{"compound": "clean In0.5Ga0.5As(110)", "system": "F atom (bonded to Ga and In of the surface) of reacted NF3 (split into F2N (on As) and F (on Ga and In)), surface coverage 0.69 nm⁻²", "method": "HSE06 ΔSCF on r²SCAN+rVV10 geometries", "remark": "not checked against measurements; the alloy is an ordered stand-in; other products may be lower", "core-level F 1s binding-energy shift (relative to F bonded to N in gaseous NF3) [eV]": -5.71}
{"compound": "monoclinic hafnium oxide", "space_group": "P21/c, #14", "system": "Ca_Hf-F_i associate, charge -3, atom: F with 2 Hf at 2.20 to 2.21 Å, 7 O at 2.35 to 2.73 Å and 1 Ca at 2.47 Å, part of the defect", "method": "HSE06 ΔSCF on r²SCAN geometries", "remark": "such values missed their lab check, which had only other elements", "core-level F 1s binding-energy shift (relative to F on O's site at charge +1) [eV]": -2.64}
{"compound": "α-cristobalite SiO2(101) surface with 4.9 single silanol groups per nm²", "system": "F atom (bonded to Ta; F-Ta 1.87 Å; one of 4 alike) of intact adsorbed TaF5, surface coverage 0.61 nm⁻²", "method": "HSE06 ΔSCF on r²SCAN+rVV10 geometries", "remark": "not checked against measurements", "core-level F 1s binding-energy shift (relative to F bonded to Ta in gaseous TaF5, a mean over 5 such atoms) [eV]": -1.52}
{"compound": "c-indium oxide", "system": "Zr_In-F_i associate, charge 0, on the In site with 6 O at 2.13 to 2.23 Å, atom: F with 1 Zr at 2.12 Å, 3 In at 2.21 to 2.73 Å and 6 O at 2.36 to 2.68 Å, part of the defect", "method": "PBEsol ΔSCF on r²SCAN geometries", "remark": "such values missed their lab check, which had only other elements", "core-level F 1s binding-energy shift (relative to F on O's site at charge +1) [eV]": -1.09}
{"compound": "distorted form of the adsorbate-free c-TaN(100) surface", "system": "F atom (bonded to C; one of 6 alike) of intact adsorbed hexafluoroacetylacetone (enol), surface coverage 0.65 nm⁻²", "method": "RPBE ΔSCF on r²SCAN+rVV10 geometries", "remark": "not checked against measurements; the thin slab distorts; the surface is metastable, as it has a lower form; the slab is probably too thin, so it may be 0.4 eV off", "core-level F 1s binding-energy shift (relative to F bonded to C in gaseous Hhfac, a mean over 6 such atoms, after adding the adsorbate-free surface's work function) [eV]": -2.82}
{"compound": "adsorbate-free Al(111)", "system": "F atom (bonded to Mo; F-Mo 1.86 Å; one of 2 alike) of intact adsorbed MoF6, surface coverage 0.91 nm⁻²", "method": "PBEsol ΔSCF on r²SCAN+rVV10 geometries", "remark": "not checked against measurements; at best metastable, as a reacted form is lower; a charge-transfer final state, so the main line may lie higher", "core-level F 1s binding-energy shift (relative to F bonded to Mo in gaseous MoF6, after adding the adsorbate-free surface's work function) [eV]": -5.17}
{"compound": "clean GaN(10-10)", "system": "F atom (bonded to Xe) of intact adsorbed XeF2, surface coverage 1.01 nm⁻²", "method": "PBEsol ΔSCF on r²SCAN+rVV10 geometries", "remark": "not checked against measurements; at best metastable, as a reacted form is lower; less sure, as electrons probably drifted into a level that the hole pulls down", "core-level F 1s binding-energy shift (relative to F bonded to Xe in gaseous XeF2) [eV]": -3.17}
{"compound": "hydroxylated monoclinic ZrO2(-111) surface (4.5 bridging OH/nm²)", "system": "F atom (bonded to Xe, and to Zr of the surface) of intact adsorbed XeF2, surface coverage 0.75 nm⁻²", "method": "PBEsol ΔSCF on r²SCAN+rVV10 geometries", "remark": "not checked against measurements; at best metastable, as a reacted form is lower; less sure, as electrons probably drifted into a level that the hole pulls down", "core-level F 1s binding-energy shift (relative to F bonded to Xe in gaseous XeF2) [eV]": -1.53}
{"compound": "adsorbate-free Ta(110)", "system": "F atom (bonded to 3 Ta of the surface; one of 2 alike) of reacted XeF2 (split into Xe (with no bond to the surface) and 2 × F (on Ta)), surface coverage 0.81 nm⁻²", "method": "PBEsol ΔSCF on r²SCAN+rVV10 geometries", "remark": "not checked against measurements; other products may be lower", "core-level F 1s binding-energy shift (relative to F bonded to Xe in gaseous XeF2, after adding the adsorbate-free surface's work function) [eV]": -1.14}
{"compound": "Si(111), with one H on each top Si atom", "system": "F atom (bonded to Ta; F-Ta 1.88 Å; one of 4 alike) of intact adsorbed TaF5, coverage 0.87 per nm²", "method": "HSE06 ΔSCF on r²SCAN+rVV10 geometries", "remark": "not checked against measurements", "core-level F 1s binding-energy shift (relative to F bonded to Ta in gaseous TaF5, a mean over 5 such atoms) [eV]": -2.61}
{"compound": "gaseous zirconium tetrafluoride (ZrF4)", "system": "F atom (bonded to Zr; one of 4 alike), isolated-molecule calculation", "method": "all-electron r²SCAN ΔSCF on r²SCAN+rVV10 geometries", "remark": "its lab check passed, but lacked some of these elements", "core-level F 1s binding-energy shift (relative to F bonded to H in gaseous HF) [eV]": -1.86}
{"compound": "AlN(0001) with 75% F coverage relative to the top-layer Al sites", "system": "F atom (bonded to W; F-W 1.83 Å) of intact adsorbed WF6, surface coverage 1.00 nm⁻²", "method": "r²SCAN ΔSCF on r²SCAN+rVV10 geometries", "remark": "not checked against measurements; the slab has an unscreened polarization field; a bond of the surface opens; less sure, as electrons probably drifted into a level that the hole pulls down", "core-level F 1s binding-energy shift (relative to F bonded to W in gaseous WF6) [eV]": -0.58, "final-state (screening) part of the F 1s shift (relative to F bonded to W in gaseous WF6) [eV]": -1.29}
{"compound": "clean α-Al2O3(0001) slab", "system": "F atom (in F3S; bonded to S; F-S 1.60 Å) of reacted SF4 (split into F3S (on O) and F (on Al)), surface coverage 0.73 nm⁻²", "method": "PBEsol ΔSCF on r²SCAN+rVV10 geometries", "remark": "not checked against measurements; other products may be lower", "core-level F 1s binding-energy shift (relative to F bonded to S in gaseous SF4, a mean over 4 such atoms) [eV]": -1.92}
{"compound": "clean Ge(100)-p(2×2) with buckled dimers", "system": "F atom (bonded to Ge of the surface; F-surface Ge 1.76 Å) of reacted SF4 (split into F2S (on Ge) and 2 × F (on Ge)), surface coverage 0.78 nm⁻²", "method": "PBEsol ΔSCF on r²SCAN+rVV10 geometries", "remark": "not checked against measurements; other products may be lower", "core-level F 1s binding-energy shift (relative to F bonded to S in gaseous SF4, a mean over 4 such atoms) [eV]": -5.05}
{"compound": "clean Cu2O(111)", "system": "F atom (in C5HF6O2; bonded to C; one of 6 alike) of reacted hexafluoroacetylacetone (enol) (split into C5HF6O2 (on Cu) and H (on O)), surface coverage 0.81 nm⁻²", "method": "HSE06 ΔSCF on r²SCAN+rVV10 geometries", "remark": "not checked against measurements; another termination may be more stable; the surface is metastable, as it has a lower form; includes a rearrangement of the slab; other products may be lower; less sure, as electrons probably drifted into a level that the hole pulls down", "core-level F 1s binding-energy shift (relative to F bonded to C in gaseous Hhfac, a mean over 6 such atoms) [eV]": -1.28}
{"compound": "O-covered Ir(111) (0.25 ML, fcc sites, 2×2)", "system": "F atom (bonded to C; one of 2 alike) of intact adsorbed CF3, surface coverage 0.98 nm⁻²", "method": "RPBE ΔSCF on r²SCAN+rVV10 geometries", "remark": "not checked against measurements; a bond of the surface opens", "core-level F 1s binding-energy shift (relative to F bonded to H in gaseous HF, after adding the adsorbate-free surface's work function) [eV]": -2.15}